r²SCAN run on Ti2NbC3 (Pnma) finished: ħω_p = 4.78 eV, rms Fermi velocity ⟨v_F²⟩^(1/2) = 5.87 ×10⁵ m/s, product of resistivity and mean free path = 13.2 ×10⁻¹⁶ Ω m², ħω_p,min = 4.43 eV, largest intraband plasma frequency = 5.19 eV, ρλ along the most favorable axis = 11.5 ×10⁻¹⁶ Ω m²
r²SCAN run on Sc3Zn9Al2 (#71) finished: ħω_p = 4.18 eV, rms Fermi velocity ⟨v_F²⟩^(1/2) = 5.50 ×10⁵ m/s, product of resistivity and mean free path = 16.4 ×10⁻¹⁶ Ω m², ħω_p,min = 3.76 eV, largest intraband plasma frequency = 4.78 eV, ρλ along the most favorable axis = 13.0 ×10⁻¹⁶ Ω m²
r²SCAN run on BaAu6Sb4 (#174) finished: ħω_p = 3.45 eV, rms Fermi velocity ⟨v_F²⟩^(1/2) = 5.58 ×10⁵ m/s, product of resistivity and mean free path = 24.5 ×10⁻¹⁶ Ω m², ħω_p,min = 2.89 eV, largest intraband plasma frequency = 4.36 eV, ρλ along the most favorable axis = 16.2 ×10⁻¹⁶ Ω m²
r²SCAN run on Sc3Ir7P4 (#12) finished: ħω_p = 2.69 eV, rms Fermi velocity ⟨v_F²⟩^(1/2) = 3.56 ×10⁵ m/s, product of resistivity and mean free path = 26.2 ×10⁻¹⁶ Ω m², ħω_p,min = 1.96 eV, largest intraband plasma frequency = 3.22 eV, ρλ along the most favorable axis = 19.2 ×10⁻¹⁶ Ω m²
r²SCAN run on SrIrGa3Al (#51) finished: ħω_p = 3.87 eV, rms Fermi velocity ⟨v_F²⟩^(1/2) = 6.72 ×10⁵ m/s, product of resistivity and mean free path = 23.3 ×10⁻¹⁶ Ω m², ħω_p,min = 3.20 eV, largest intraband plasma frequency = 4.43 eV, ρλ along the most favorable axis = 18.6 ×10⁻¹⁶ Ω m²
r²SCAN run on La2CoCu (P4/mmm) finished: ħω_p = 3.70 eV, rms Fermi velocity ⟨v_F²⟩^(1/2) = 4.03 ×10⁵ m/s, product of resistivity and mean free path = 15.9 ×10⁻¹⁶ Ω m², ħω_p,min = 3.54 eV, largest intraband plasma frequency = 3.77 eV, ρλ along the most favorable axis = 14.8 ×10⁻¹⁶ Ω m²
r²SCAN+rVV10 run on EuIn2As2 (#194) finished: ħω_p = 0.47 eV, rms Fermi velocity ⟨v_F²⟩^(1/2) = 3.94 ×10⁵ m/s, product of resistivity and mean free path = 950 ×10⁻¹⁶ Ω m², ħω_p,min = 0.43 eV, largest intraband plasma frequency = 0.55 eV, ρλ along the most favorable axis = 704 ×10⁻¹⁶ Ω m²
r²SCAN+rVV10 run on EuRuB (#129) finished: ħω_p = 2.78 eV, rms Fermi velocity ⟨v_F²⟩^(1/2) = 3.13 ×10⁵ m/s, product of resistivity and mean free path = 21.5 ×10⁻¹⁶ Ω m², ħω_p,min = 1.03 eV, largest intraband plasma frequency = 3.32 eV, ρλ along the most favorable axis = 15.3 ×10⁻¹⁶ Ω m²
r²SCAN run on Ni3Rh4 (#71) finished: ħω_p = 5.31 eV, rms Fermi velocity ⟨v_F²⟩^(1/2) = 3.46 ×10⁵ m/s, product of resistivity and mean free path = 6.87 ×10⁻¹⁶ Ω m², ħω_p,min = 4.37 eV, largest intraband plasma frequency = 6.41 eV, ρλ along the most favorable axis = 4.89 ×10⁻¹⁶ Ω m²
r²SCAN run on La6Mg2CoN (#87) finished: ħω_p = 2.11 eV, rms Fermi velocity ⟨v_F²⟩^(1/2) = 2.15 ×10⁵ m/s, product of resistivity and mean free path = 25.8 ×10⁻¹⁶ Ω m², ħω_p,min = 1.80 eV, largest intraband plasma frequency = 2.25 eV, ρλ along the most favorable axis = 23.1 ×10⁻¹⁶ Ω m²
r²SCAN run on Ba2Au5Ga3 (#72) finished: ħω_p = 3.33 eV, rms Fermi velocity ⟨v_F²⟩^(1/2) = 4.44 ×10⁵ m/s, product of resistivity and mean free path = 22.4 ×10⁻¹⁶ Ω m², ħω_p,min = 2.90 eV, largest intraband plasma frequency = 3.65 eV, ρλ along the most favorable axis = 17.7 ×10⁻¹⁶ Ω m²
r²SCAN run on Ni5SiB (#123) finished: ħω_p = 3.69 eV, rms Fermi velocity ⟨v_F²⟩^(1/2) = 2.74 ×10⁵ m/s, product of resistivity and mean free path = 11.4 ×10⁻¹⁶ Ω m², ħω_p,min = 3.54 eV, largest intraband plasma frequency = 3.98 eV, ρλ along the most favorable axis = 10.1 ×10⁻¹⁶ Ω m²
r²SCAN run on BiGaTi2S6 (#11) finished: ħω_p = 0.59 eV, rms Fermi velocity ⟨v_F²⟩^(1/2) = 1.43 ×10⁵ m/s, product of resistivity and mean free path = 220 ×10⁻¹⁶ Ω m², ħω_p,min = 0.31 eV, largest intraband plasma frequency = 0.83 eV, ρλ along the most favorable axis = 132 ×10⁻¹⁶ Ω m²
r²SCAN run on Zr6SnN (#148) finished: ħω_p = 2.28 eV, rms Fermi velocity ⟨v_F²⟩^(1/2) = 2.97 ×10⁵ m/s, product of resistivity and mean free path = 29.2 ×10⁻¹⁶ Ω m², ħω_p,min = 2.24 eV, largest intraband plasma frequency = 2.37 eV, ρλ along the most favorable axis = 26.2 ×10⁻¹⁶ Ω m²
r²SCAN run on Ti2NiAs (#11) finished: ħω_p = 2.77 eV, rms Fermi velocity ⟨v_F²⟩^(1/2) = 2.56 ×10⁵ m/s, product of resistivity and mean free path = 17.9 ×10⁻¹⁶ Ω m², ħω_p,min = 2.03 eV, largest intraband plasma frequency = 3.69 eV, ρλ along the most favorable axis = 10.8 ×10⁻¹⁶ Ω m²
r²SCAN+U run on CrV2O6 (C2/m) finished: ħω_p = 1.56 eV, rms Fermi velocity ⟨v_F²⟩^(1/2) = 2.04 ×10⁵ m/s, product of resistivity and mean free path = 45.0 ×10⁻¹⁶ Ω m², ħω_p,min = 0.50 eV, largest intraband plasma frequency = 2.52 eV, ρλ along the most favorable axis = 18.6 ×10⁻¹⁶ Ω m²
r²SCAN run on La6RhAu2C (#14) finished: ħω_p = 1.82 eV, rms Fermi velocity ⟨v_F²⟩^(1/2) = 1.93 ×10⁵ m/s, product of resistivity and mean free path = 31.0 ×10⁻¹⁶ Ω m², ħω_p,min = 1.72 eV, largest intraband plasma frequency = 1.93 eV, ρλ along the most favorable axis = 28.8 ×10⁻¹⁶ Ω m²
r²SCAN run on Rh2SiSb (#11) finished: ħω_p = 3.79 eV, rms Fermi velocity ⟨v_F²⟩^(1/2) = 7.24 ×10⁵ m/s, product of resistivity and mean free path = 25.4 ×10⁻¹⁶ Ω m², ħω_p,min = 2.51 eV, largest intraband plasma frequency = 5.05 eV, ρλ along the most favorable axis = 14.7 ×10⁻¹⁶ Ω m²
r²SCAN+rVV10 run on La6AsSe2S3 (#12) finished: ħω_p = 3.67 eV, rms Fermi velocity ⟨v_F²⟩^(1/2) = 5.47 ×10⁵ m/s, product of resistivity and mean free path = 21.1 ×10⁻¹⁶ Ω m², ħω_p,min = 3.19 eV, largest intraband plasma frequency = 3.90 eV, ρλ along the most favorable axis = 19.0 ×10⁻¹⁶ Ω m²
r²SCAN+rVV10 run on Ba2Sr4Sb3F2 (#139) finished: ħω_p = 1.62 eV, rms Fermi velocity ⟨v_F²⟩^(1/2) = 2.24 ×10⁵ m/s, product of resistivity and mean free path = 49.9 ×10⁻¹⁶ Ω m², ħω_p,min = 0.56 eV, largest intraband plasma frequency = 1.94 eV, ρλ along the most favorable axis = 35.8 ×10⁻¹⁶ Ω m²
r²SCAN run on Zr2MnIr3Si4 (#115) finished: ħω_p = 3.05 eV, rms Fermi velocity ⟨v_F²⟩^(1/2) = 3.94 ×10⁵ m/s, product of resistivity and mean free path = 22.2 ×10⁻¹⁶ Ω m², ħω_p,min = 2.31 eV, largest intraband plasma frequency = 3.36 eV, ρλ along the most favorable axis = 18.9 ×10⁻¹⁶ Ω m²
r²SCAN run on Ag3Ga2Sn (#63) finished: ħω_p = 6.57 eV, rms Fermi velocity ⟨v_F²⟩^(1/2) = 9.87 ×10⁵ m/s, product of resistivity and mean free path = 12.0 ×10⁻¹⁶ Ω m², ħω_p,min = 6.06 eV, largest intraband plasma frequency = 6.97 eV, ρλ along the most favorable axis = 10.5 ×10⁻¹⁶ Ω m²
r²SCAN run on Zn2Ga6Al3 (#166) finished: ħω_p = 9.15 eV, rms Fermi velocity ⟨v_F²⟩^(1/2) = 12.4 ×10⁵ m/s, product of resistivity and mean free path = 7.77 ×10⁻¹⁶ Ω m², ħω_p,min = 7.35 eV, largest intraband plasma frequency = 9.93 eV, ρλ along the most favorable axis = 6.75 ×10⁻¹⁶ Ω m²
r²SCAN run on Ti3O (#65) finished: ħω_p = 3.61 eV, rms Fermi velocity ⟨v_F²⟩^(1/2) = 3.63 ×10⁵ m/s, product of resistivity and mean free path = 14.5 ×10⁻¹⁶ Ω m², ħω_p,min = 2.93 eV, largest intraband plasma frequency = 4.40 eV, ρλ along the most favorable axis = 9.75 ×10⁻¹⁶ Ω m²